BeAgVO4 (I-4) by DFT (r2SCAN) (remark: doubtful) -> hole mass (harmonic mean over directions) 2.578 m_e
orthorhombic CdMg₃O₄ (Cmmm) by DFT (r2SCAN) -> lattice constant a 6.186 Å, lattice constant b 8.719 Å, lattice constant c 3.070 Å, density 5.001 g/cm³, mean distance to the nearest neighbour 2.134 Å, mean distance from Mg to its 6 nearest neighbours 2.151 Å
FrCsAt2 (P4/mmm) by r2SCAN+D3(BJ)-ATM -> mean electronic relative permittivity 3.514, long-wavelength refractive index (mean over directions) 1.875, birefringence (extraordinary less ordinary index) 0.000
tetragonal MnSr₂O₂Cl₂ (I4/mmm) by PBEsol+DMFT -> largest lasting moment of a d shell in the paramagnet 4.785 μB, largest instantaneous moment of a d shell 4.807 μB
cubic PbZr₃Ba₄O₁₂ (Im-3m), -0.8% uniaxial strain along [111] by DFT (PBEsol) -> energy relative to the unstrained cell 0.602 meV/atom, uniaxial stress, positive in tension -1.629 GPa
tetragonal ZnCd₂SeTe₂ (I-4m2), +1.2% shear strain between [001] and [100] by DFT (r2SCAN) -> energy relative to the unstrained cell 0.332 meV/atom, shear stress 0.287 GPa
tetragonal Al₃NiCoRu (P4mm), -2% biaxial strain in the (110) plane by DFT (r2SCAN) (remark: without LO-TO splitting) -> highest zone-center phonon frequency 433 cm⁻¹
tetragonal ScSr₂O₃Cl (P4/nmm) by SevenNet-l3i5+D3(BJ) (machine-learned potential) -> elastic constant C44 35.68 GPa, Poisson's ratio (Hill average) 0.275, longitudinal speed of sound in a polycrystal 5.633 km/s, transverse speed of sound in a polycrystal 3.139 km/s, elastic Debye temperature 406.6 K
orthorhombic zinc metagermanate (ZnGeO₃) (Amm2), +2.4% uniaxial strain along [010], other dimensions held by r2SCANh -> calculated band gap 2.96 eV
Ga2Al2PAs3 (P3m1) by DFT (PBEsol) -> volume 22.1 Å³ per atom
orthorhombic SnSi₅C₆ (Pmm2) by DFT (LDA) -> mean electron effective mass 0.29 electron masses
tetragonal PbPtAl₂Sr (I4mm) by hybrid DFT (HSE06) -> bulk modulus 71 GPa